Simulation summary

With DFT (PBEsol), we obtain for Rh$_{5}$Ni(110) (P4/mmm) (5.7 Å thick film) (remark: doubtful) a density of states within about 0.2 eV of the Fermi energy of 1.737 states/eV per atom.